DFT results

La2AgGa3Al4 (P-4m2)
functional: r²SCAN
ρλ figure of merit along the worst transport axis: 73.3 ×10⁻¹⁶ Ω m²